DFT results

crystal	symmetry	case	functional	E_vac − EF [eV]
Sc2Pd2Ga(100)	Immm, orthorhombic	8.5 Å film	BEEF-vdW	4.24
MgPdGa(010)	Pnma, orthorhombic	6.3 Å film	GAM	3.92
Zr3B4(100)	Immm, orthorhombic	8.0 Å film	DFT-HSE06	3.44
inverse Heusler Fe2CoSi	F-43m	(110) surface, 3.9 Å film	DFT-r2SCAN	4.71